Computed values

* GeO2 on Ge(001), Ge atom (bonded to 1 O at 1.80 Å and 2 Ge at 2.59 to 2.62 Å; 0.0 Å from the defect's centre; 0.3 Å into the Ge from the interface) at a Ge dangling bond (backed by two Ge and one O) (charge -1; 0.3 Å into the Ge from the interface) in a stack: HSE06 (remark: one small model of the interface) ground-state IAO charge of Ge 0.42 e
* coherently strained Si0.5Ge0.5 on (001) silicon, Ge atom (bonded to 3 Si at 2.39 to 2.59 Å and 1 Ge at 2.51 Å; 2.1 Å from the defect's centre; 2.1 Å into the Si0.5Ge0.5 from the interface) at a Ge vacancy (charge -2; 0.7 Å into the Si0.5Ge0.5 from the interface) in a stack: HSE06 (remark: one small model of the interface) ground-state IAO charge of Ge -0.12 e